With r2SCAN+rVV10, we obtain for O₄VZr (P2/c) a calculated E_g of 0.29 eV.